DFT results

With r2SCAN meta-GGA, we obtain for Ag1 Cd2 Ga1 Te4 [I-42m] a hole conductivity effective mass (directional harmonic mean) of 0.218 mₑ. With r2SCAN meta-GGA, we obtain for ordered Mo₀.₇₅W₀.₂₅N₂ [P-6m2] a hole conductivity effective mass (directional harmonic mean) of 0.429 mₑ, a largest normal-mode wavenumber at the simulation cell's Brillouin-zone center of 1086 cm-1 and a MoN₂–WN₂ mixing energy (P-6m2 endmembers as reference) of -1.200 meV/atom. Calculations on Br6 In2 La1 Na1 [R3] with HLE17 (remark: doubtful) yield a hole conductivity effective mass (directional harmonic mean) of 4.020 mₑ. With r2SCAN+D3(BJ)-ATM, we obtain for ZnHfSiO5 [C2/c] (remark: doubtful) a hole conductivity effective mass (directional harmonic mean) of 3.141 mₑ.